When one impact of a neutral 5 eV F atom on amorphous SiO<sub>2</sub> surface with a free OH density of 1.4 nm⁻² (incident along the normal, on a line that passes 0.34 Å from O 0.6 Å below the top and 1.46 Å from Si 1.2 Å below the top, slab at 0 K, at the moment of the greatest force on the projectile) is calculated with r2SCAN+rVV10 on r2SCAN geometries (remark: not checked against measurements; one trajectory, not a mean; a learned potential made the glass), the relative potential energy (reference: substrate at rest, projectile far from the surface) is 2.06 eV.

When one impact of a neutral 15 eV Ar atom on F-terminated Si(100)-(2×1) (one F per dimer atom) (incident along the normal, aimed at a point 0.1 Å from the middle of the widest gap between the top atoms, on a line that passes 1.89 Å from Si 1.2 Å below the top and 0.15 Å from Si 2.5 Å below the top, slab at 0 K, at the moment of the greatest force on the projectile) is calculated with PBEsol on r2SCAN geometries (remark: not checked against measurements; one trajectory, not a mean), the relative potential energy (reference: substrate at rest, projectile far from the surface) is 8.21 eV.